First-principles data

When an isolated sheet of In₂Te₂S is calculated with PBE+rVV10L, the mean density of states in a window of roughly ±0.2 eV centred on EF is 0.370 states/eV per atom.